First-principles data

cinnabar cadmium telluride(10-10) surface [P3121], t_film = 13.1 Å by PBE+D3(BJ) (remark: doubtful: it includes the strain energy of another functional's geometry) -> surface formation energy 0.64 J/m2
MgAs2O6(100) surface [P42/mnm], t_film = 8.9 Å by r2SCAN meta-GGA (remark: doubtful: it includes the strain energy of another functional's geometry) -> surface formation energy 0.69 J/m2
karrooite (magnesium dititanate) [Cmcm], (001) facet, t_film = 15.2 Å by WC (remark: doubtful: it includes the strain energy of another functional's geometry) -> surface formation energy 1.38 J/m2
AuPdSn2 intermetallic [P-3m1], (11-20) facet, t_film = 6.3 Å by DFT (PBEsol) (remark: doubtful: it includes the strain energy of another functional's geometry) -> surface formation energy 0.93 J/m2
titanium molybdenum nitride TiMoN2 [P-6m2], (11-20) facet, t_film = 5.7 Å by PET-OMAD-S (machine-learned potential) -> surface formation energy 2.76 J/m2
pyrite-type platinum dibismuthide(001) surface, t_film = 10.1 Å by DFT (PBE) (remark: doubtful: it includes the strain energy of another functional's geometry) -> surface formation energy 0.56 J/m2
Bi3SbSeTe5(010) surface [Cm], t_film = 4.3 Å by PBE+D3 (remark: doubtful: it includes the strain energy of another functional's geometry) -> surface formation energy 0.36 J/m2
Ti4AgCu intermetallic [P4/mmm], (110) facet, t_film = 6.2 Å by MACE-MPA-0 (machine-learned potential) -> surface formation energy 1.60 J/m2
fluorite-type nickel disilicide(110) surface, t_film = 7.6 Å by revPBE (remark: doubtful: it includes the strain energy of another functional's geometry) -> surface formation energy 0.98 J/m2
LiRuGa2 intermetallic [Fm-3m], (110) facet, t_film = 10.7 Å by DFT-LDA (remark: doubtful: it includes the strain energy of another functional's geometry) -> surface formation energy 1.27 J/m2
beryllium iron nickel silicide BeFeNiSi [F-43m], (110) facet, t_film = 5.7 Å by DFT (PBEsol) (remark: doubtful) -> surface formation energy 2.47 J/m2
Mg5In intermetallic [P-62m], (10-10) facet, t_film = 4.8 Å by r2SCAN meta-GGA (remark: doubtful: it includes the strain energy of another functional's geometry) -> surface formation energy 0.82 J/m2
nickel trialuminide(11-20) surface [R-3m], t_film = 4.3 Å by MEAM (force field) -> surface formation energy 1.07 J/m2
In4NAs3(11-20) surface [R3m], t_film = 6.1 Å by r2SCAN meta-GGA (remark: doubtful: it includes the strain energy of another functional's geometry) -> surface formation energy 0.48 J/m2
CoFe [Imma], (001) surface, 7.9 Å film by DFT-LDA (remark: doubtful: it includes the strain energy of another functional's geometry) -> surface formation energy 3.09 J/m2
silver(0001) surface [R-3m], t_film = 14.0 Å by PBE+D3 (remark: doubtful: it includes the strain energy of another functional's geometry) -> surface formation energy 1.35 J/m2; vs experimental value: Ag (Fm-3m): mean surface energy 1.14 J/m² (crystal-vapour)
cadmium zinc oxide Cd3ZnO4 [C2/m], (010) facet, t_film = 4.9 Å by r2SCAN meta-GGA -> surface formation energy 1.51 J/m2
barium silver arsenide BaAgAs [P63/mmc], (11-20) facet, t_film = 11.4 Å by DFT-LDA (remark: doubtful: it includes the strain energy of another functional's geometry) -> surface formation energy 0.89 J/m2
tungsten molybdenum nitride WMo3N2 [Imm2], (100) facet, t_film = 6.3 Å by PET-MAD-S 1.6 (machine-learned potential) -> surface formation energy 2.18 J/m2
rock-salt titanium nitride(001) surface, t_film = 18.9 Å by r2SCAN meta-GGA -> surface formation energy 1.50 J/m2
2H-gold(0001) surface, t_film = 12.0 Å by DFT (PBEsol) (remark: doubtful: the k-mesh, or the interpolation on it, may be too coarse) -> surface formation energy 0.95 J/m2; vs experimental value: Au (fcc, Fm-3m): mean surface energy 1.4 J/m²
PtNi2 intermetallic [P-3m1], (10-11) facet, t_film = 6.4 Å by EAM (force field) -> surface formation energy 2.37 J/m2
corundum-type gallium(III) oxide(0001) surface, t_film = 9.0 Å by DFT (PBE) (remark: doubtful: it includes the strain energy of another functional's geometry) -> surface formation energy 1.30 J/m2
strontium disilicide(001) surface [P4332], t_film = 4.9 Å by optB86b-vdW (remark: doubtful: it includes the strain energy of another functional's geometry) -> surface formation energy 0.99 J/m2
Cu2InAlO4 [P-3m1], (10-10) surface, 8.1 Å film by SevenNet-l3i5 (machine-learned potential) -> surface formation energy 0.47 J/m2
hcp lead(10-10) surface, t_film = 9.0 Å by DFT (PBEsol) -> surface formation energy 0.41 J/m2; vs experimental value: Pb (fcc, Fm-3m): mean surface energy 0.6 J/m²
titanium platinum silicide TiPtSi2 [Pmn21], (100) facet, t_film = 6.0 Å by DFT (PBEsol) -> surface formation energy 1.34 J/m2
GeSiO4(010) surface [Cmmm], t_film = 9.2 Å by MACE-MPA-0+D3(BJ) (machine-learned potential) -> surface formation energy 1.49 J/m2
ThCr2Si2-type BaCo2As2(101) surface, t_film = 11.4 Å by DFT-LDA (remark: doubtful: it includes the strain energy of another functional's geometry) -> surface formation energy 1.19 J/m2
wurtzite gallium antimonide(10-10) surface [P63mc], t_film = 15.2 Å by DFT-LDA (remark: doubtful: it includes the strain energy of another functional's geometry) -> surface formation energy 0.53 J/m2
yttrium scandium nitride YSc5N6 [C2/m], (100) facet, t_film = 9.6 Å by DFT-LDA -> surface formation energy 3.09 J/m2
Ca3Au [Pnma], (100) surface, 11.7 Å film by r2SCAN meta-GGA (remark: doubtful: it includes the strain energy of another functional's geometry) -> surface formation energy 0.67 J/m2